With r²SCAN+U+rVV10, we obtain for Br6Mn2Sn [Pnnm] a ΔHf of -1.06 eV/atom.